{"formula": "D022 Al3Ti", "sg": "#139", "case": "Pt_Al (site 2 of 2), 1 out of 27", "xc": "rev-vdW-DF2", "remark": "doubtful: it includes the strain energy of another functional's geometry", "substitution energy [eV]": -0.81}
{"formula": "rhombohedral IrMgNi2O6", "sg": "#146", "case": "Sn_Ni (site 1 of 2), 1 out of 8", "xc": "r2SCAN", "remark": "doubtful", "substitution energy [eV]": -1.72}
{"formula": "trigonal Cd6STe5", "sg": "#156", "case": "Al_Cd (site 4 of 6), 1 out of 18", "xc": "PET-OMat-S (machine-learned potential)", "substitution energy [eV]": 0.37}
{"formula": "triclinic Ga3In5S4Se4", "sg": "#1", "case": "I_Se (site 2 of 4), 1 out of 8", "xc": "SevenNet-0 (machine-learned potential)", "remark": "doubtful: it includes the strain energy of another functional's geometry", "substitution energy [eV]": 0.35}